Simulation summary

With rev-vdW-DF2, we obtain for the band of the O-H stretch of OH bonded to Hf and Si (one mode per cell) at the reacting site after the step Hf-O-H* + SiH(NMe2)3 → Hf-O-SiH(NMe2)2* + HNMe2 (earlier: HfCl4 binds at O-H and loses Cl as HCl, then H2O replaces the grafted group's Cl with OH, releasing HCl (three times)) on (101) surface of α-cristobalite SiO₂ with 4.9 Q³ silanols/nm² (1.6 nm² supercell) (remark: such values missed their lab check in r2SCAN+rVV10; the product may have lower forms) a harmonic wavenumber of 3571 cm-1.

Calculations on an O atom (of a hydroxyl; neighbours Ga at 1.90 Å (which has 4 O), Zn at 2.08 Å (4 O), Zn at 2.26 Å (5 O); H at 1.012 Å; 1.01 Å from the defect) at interstitial H (charge +1; as a hydroxyl; nearest metals Ga at 2.4 Å, Zn at 2.4 Å, Zn at 2.5 Å, Ga at 2.6 Å and Zn at 2.7 Å) in a-GaZnO (Ga:Zn = 1:5) with LAK with a full core hole on r2SCAN geometries (remark: such values missed their lab check; a learned potential made the glass) yield a shift of the onset of the O K-edge absorption (relative to the same atom without the defect) of 1.93 eV and a shift of the centroid of the O K-edge absorption (relative to the same atom without the defect) of 1.10 eV.